Task: estimate the r2SCAN+rVV10 result for Ba2LaAl2P4 [No. 12].
Answer: plasma frequency 2.35 eV, rms Fermi velocity 3.68 ×10⁵ m/s, resistivity times mean free path 39.7 ×10⁻¹⁶ Ω m², lowest plasma frequency 1.34 eV, highest plasma frequency 3.44 eV and resistivity times mean free path along best axis 20.8 ×10⁻¹⁶ Ω m²